Computed values

When barium hafnium sulfide in Cmcm is calculated with MVS (remark: doubtful), the mh* (harmonic average over directions) is 0.558 m0.

We ran LDA on Rb2SrZn2S4 in C2/m and found that its mh* (harmonic average over directions) is 0.932 m0.

When Pd2TeSeO6 in Cm is calculated with rVV10 (remark: doubtful), the mh* (harmonic average over directions) is 2.350 m0.

When LaOAt in P4/nmm is calculated with mTASK, the mh* (harmonic average over directions) is 0.684 m0.